Calculated properties

Q: What does DFT-r2SCAN give for wurtzite CSi (sheared by +3.6% between the [11$\bar{2}$0] and [1$\bar{1}$00] axes)?
A: The average nearest-neighbor distance ⟨d$_{NN}$⟩ is 1.871 Å, the smallest first-neighbour distance of silicon is 1.871 Å and the longest Si–X distance (X = first-shell neighbor) is 1.896 Å.

Q: What does DFT-HSE06 give for ScGaN2 (space group Cm) (+2% uniaxial strain along [010], other dimensions held)?
A: The average nearest-neighbor distance ⟨d$_{NN}$⟩ is 1.992 Å, the smallest first-neighbour distance of scandium is 2.062 Å and the longest Sc–X distance (X = first-shell neighbor) is 2.200 Å.

Q: What does DFT-r2SCAN give for monoclinic PbSe$_6$Sn$_5$ (space group C2/m, monoclinic) (sheared by +3.6% between the [001] and [010] axes)?
A: The average nearest-neighbor distance ⟨d$_{NN}$⟩ is 2.970 Å, the smallest first-neighbour distance of lead is 3.037 Å and the longest Pb–X distance (X = first-shell neighbor) is 3.100 Å.

Q: What does DFT-r2SCAN give for CsK2Sb (space group Fm-3m) (-3% biaxial strain in the (001) plane, other dimensions held)?
A: The average nearest-neighbor distance ⟨d$_{NN}$⟩ is 3.670 Å, the smallest first-neighbour distance of potassium is 3.670 Å and the longest K–X distance (X = first-shell neighbor) is 3.670 Å.

Q: What does r²SCAN+rVV10 give for trigonal ordered GeS$_{0.5}$SeTe$_{0.5}$ (space group P3m1, trigonal) (cell parameters taken from Pt$_2$SSe$_2$Te)?
A: The average nearest-neighbor distance ⟨d$_{NN}$⟩ is 2.603 Å and the average Ge-site bond length (6 nearest neighbors) is 2.621 Å.

Q: What does DFT-HSE06 give for trigonal Al$_4$AsB$_2$P$_5$ (space group P3m1, trigonal) (+1.5% biaxial strain in (0001), no Poisson relaxation)?
A: The average nearest-neighbor distance ⟨d$_{NN}$⟩ is 2.214 Å, the smallest first-neighbour distance of phosphorus is 1.975 Å and the longest P–X distance (X = first-shell neighbor) is 2.383 Å.

Task: estimate the r²SCAN+rVV10 result for trigonal PdSe$_2$ (space group P$\bar{3}$m1, trigonal) (cell parameters taken from PdTe$_2$).
Answer: average nearest-neighbor distance ⟨d$_{NN}$⟩ 2.611 Å and average Se-site bond length (3 nearest neighbors) 2.611 Å

Task: estimate the DFT-r2SCAN result for hexagonal InSbSn (space group P6$_3$mc, hexagonal) (+2.4% strain along the [0001] axis, no transverse cell relaxation).
Answer: average nearest-neighbor distance ⟨d$_{NN}$⟩ 3.052 Å, smallest first-neighbour distance of indium 3.159 Å and longest In–X distance (X = first-shell neighbor) 3.259 Å

Q: What does DFT-r2SCAN give for rhombohedral Fe$_3$Nb$_2$Sn$_2$ (space group R3m, rhombohedral) (cell parameters taken from Nb$_2$Ru$_3$Sn$_2$)?
A: The average nearest-neighbor distance ⟨d$_{NN}$⟩ is 2.681 Å and the d$_{avg}$ (Fe site to first-shell neighbours) is 2.843 Å.

Q: What does DFT-r2SCAN give for tetragonal AgAs$_2$Sc$_3$Se$_2$ (space group P$\bar{4}$m2, tetragonal) (cell parameters taken from AgAl$_3$As$_2$Se$_2$)?
A: The average nearest-neighbor distance ⟨d$_{NN}$⟩ is 2.484 Å and the average Sc-site bond length (4 nearest neighbors) is 2.493 Å.

Task: estimate the DFT-r2SCAN result for trigonal Ag$_2$F$_6$Sn (space group P$\bar{3}$1m, trigonal) (cell parameters taken from Na$_2$SnF$_6$).
Answer: average nearest-neighbor distance ⟨d$_{NN}$⟩ 2.026 Å and average Ag-site bond length (6 nearest neighbors) 2.312 Å

Q: What does DFT-PBEsol give for orthorhombic Pd$_3$Sn (space group Pmmn, orthorhombic) (cell parameters taken from Ag$_3$Sn)?
A: The average nearest-neighbor distance ⟨d$_{NN}$⟩ is 2.883 Å and the average Pd-site bond length (12 nearest neighbors) is 2.953 Å.

Task: estimate the DFT-r2SCAN result for monoclinic ordered MgSe$_{0.75}$Te$_{0.25}$ (space group Cm, monoclinic) (+1% strain along the [010] axis, no transverse cell relaxation).
Answer: average nearest-neighbor distance ⟨d$_{NN}$⟩ 2.610 Å, smallest first-neighbour distance of magnesium 2.574 Å and longest Mg–X distance (X = first-shell neighbor) 2.769 Å

Q: What does DFT-r2SCAN give for tetragonal F$_6$MoSr (space group I4/m, tetragonal) (+2% strain along the [110] axis, no transverse cell relaxation)?
A: The average nearest-neighbor distance ⟨d$_{NN}$⟩ is 2.014 Å, the smallest first-neighbour distance of strontium is 2.397 Å and the longest Sr–X distance (X = first-shell neighbor) is 2.509 Å.

Task: estimate the DFT-r2SCAN result for BaCdS2O8 (space group R-3) (on the lattice of BaMgS2O8).
Answer: average nearest-neighbor distance ⟨d$_{NN}$⟩ 1.659 Å and average Cd-site bond length (6 nearest neighbors) 2.270 Å

Q: What does DFT-r2SCAN give for tetragonal I$_4$K$_2$Se (space group I4/mmm, tetragonal) (sheared by +2.25% between the [001] and [110] axes)?
A: The average nearest-neighbor distance ⟨d$_{NN}$⟩ is 3.058 Å, the smallest first-neighbour distance of selenium is 2.823 Å and the longest Se–X distance (X = first-shell neighbor) is 2.823 Å.

Q: What does DFT-HSE06 give for orthorhombic GaH$_2$K (space group Cmcm, orthorhombic) (remark: doubtful: two programs disagree under PBEsol)?
A: The average nearest-neighbor distance ⟨d$_{NN}$⟩ is 1.917 Å and the average distance between Ga and its 2 nearest neighbours is 1.653 Å.

Task: estimate the DFT-r2SCAN result for Hf2TiN2 (space group R-3m) (+1.12% shear strain between [0001] and [1-100]).
Answer: average nearest-neighbor distance ⟨d$_{NN}$⟩ 2.194 Å, smallest first-neighbour distance of titanium 2.172 Å and longest Ti–X distance (X = first-shell neighbor) 2.186 Å

Task: estimate the DFT-r2SCAN result for trigonal C$_3$HfW$_2$ (space group P$\bar{3}$m1, trigonal) (cell parameters taken from HfNb$_2$C$_3$).
Answer: average nearest-neighbor distance ⟨d$_{NN}$⟩ 2.250 Å and average W-site bond length (6 nearest neighbors) 2.237 Å

Q: What does DFT-r2SCAN give for tetragonal Ga$_2$InP$_3$ (space group I$\bar{4}$m2, tetragonal) (+3% biaxial strain in (001), no Poisson relaxation)?
A: The average nearest-neighbor distance ⟨d$_{NN}$⟩ is 2.452 Å, the smallest first-neighbour distance of gallium is 2.427 Å and the longest Ga–X distance (X = first-shell neighbor) is 2.434 Å.

Task: estimate the DFT-HSE06 result for monoclinic Au$_2$HgSSe$_3$Si (space group Cm, monoclinic) (cell parameters taken from Ag$_2$HgSiSSe$_3$).
Answer: average nearest-neighbor distance ⟨d$_{NN}$⟩ 2.321 Å and average Au-site bond length (4 nearest neighbors) 2.759 Å

Q: What does DFT-HSE06 give for orthorhombic CuI$_2$Rb$_3$ (space group Immm, orthorhombic) (+1.5% biaxial strain in (001), no Poisson relaxation)?
A: The average nearest-neighbor distance ⟨d$_{NN}$⟩ is 3.717 Å, the smallest first-neighbour distance of rubidium is 3.703 Å and the longest Rb–X distance (X = first-shell neighbor) is 3.759 Å.

Q: What does DFT-r2SCAN give for hexagonal Mg$_2$O$_3$Zn (space group P$\bar{6}$m2, hexagonal) (+2% biaxial strain in (0001), no Poisson relaxation)?
A: The average nearest-neighbor distance ⟨d$_{NN}$⟩ is 2.047 Å, the smallest first-neighbour distance of magnesium is 2.047 Å and the longest Mg–X distance (X = first-shell neighbor) is 2.126 Å.

Task: estimate the DFT-r2SCAN result for ilmenite-type GeO$_3$Zn (cell parameters taken from ZnTiO$_3$).
Answer: average nearest-neighbor distance ⟨d$_{NN}$⟩ 1.923 Å and average Ge-site bond length (6 nearest neighbors) 1.926 Å

Task: estimate the DFT-r2SCAN result for Si7C (space group Amm2) (on the lattice of Ge7C).
Answer: average nearest-neighbor distance ⟨d$_{NN}$⟩ 2.228 Å and d$_{avg}$ (Si site to first-shell neighbours) 2.366 Å

Task: estimate the DFT-r2SCAN result for Ba2Zn2Sb2O (space group P63/mmc) (on the lattice of Sr2Zn2Sb2O).
Answer: average nearest-neighbor distance ⟨d$_{NN}$⟩ 2.479 Å and d$_{avg}$ (Ba site to first-shell neighbours) 3.119 Å

Q: What does DFT-r2SCAN give for orthorhombic Ge$_2$HfO$_8$Pb (space group Cmmm, orthorhombic) (cell parameters taken from HfSnGe$_2$O$_8$)?
A: The average nearest-neighbor distance ⟨d$_{NN}$⟩ is 1.908 Å and the average Pb-site bond length (6 nearest neighbors) is 2.121 Å.

Q: What does r²SCAN+D3(BJ) give for RuSe2 (space group C2/m) (+3.6% shear strain between [001] and [010])?
A: The average nearest-neighbor distance ⟨d$_{NN}$⟩ is 2.399 Å, the smallest first-neighbour distance of selenium is 2.359 Å and the longest Se–X distance (X = first-shell neighbor) is 2.567 Å.

Task: estimate the DFT-HSE06 result for tetragonal Ba$_2$H$_4$Pt (space group I4/mmm, tetragonal).
Answer: average nearest-neighbor distance ⟨d$_{NN}$⟩ 2.198 Å, unit-cell parameter a 4.097 Å and average Ba-site bond length (8 nearest neighbors) 2.762 Å

Q: What does DFT-r2SCAN give for rhombohedral Al$_4$As$_4$CdSe (space group R3m, rhombohedral) (cell parameters taken from CdAl$_4$As$_4$S)?
A: The average nearest-neighbor distance ⟨d$_{NN}$⟩ is 2.443 Å and the average Se-site bond length (4 nearest neighbors) is 2.563 Å.

Task: estimate the DFT-r2SCAN result for orthorhombic AsZn (space group Pbca, orthorhombic) (-2.4% strain along the [010] axis, no transverse cell relaxation).
Answer: average nearest-neighbor distance ⟨d$_{NN}$⟩ 2.428 Å, smallest first-neighbour distance of arsenic 2.418 Å and longest As–X distance (X = first-shell neighbor) 2.653 Å

Task: estimate the DFT-r2SCAN result for tetragonal IrRu$_2$ (space group I4/mmm, tetragonal) (cell parameters taken from IrPt$_2$).
Answer: average nearest-neighbor distance ⟨d$_{NN}$⟩ 2.739 Å and average Ru-site bond length (12 nearest neighbors) 2.758 Å